Computed values

Formula  Functional  Calculated electronic band gap [eV]
B2 InRh  revTPSS  0.0